We ran RPBE on zinc-blende AlP [F-43m] (+0.75% biaxial strain in the (001) plane) and found that its lowest Γ-point phonon frequency excluding acoustic modes (imaginary reported as negative) is 415.4 cm⁻¹, its relative permittivity ε_r (electronic contribution, averaged over directions) is 8.024, its static refractive index n(0) averaged over directions is 2.833 and its birefringence (n_e − n_o) is -0.014. In the lab, unstrained AlP (cubic, F-43m) shows an electronic permittivity of 7.4. In the lab, unstrained AlP (zincblende, F-43m) shows a refractive index of 3 (300 K).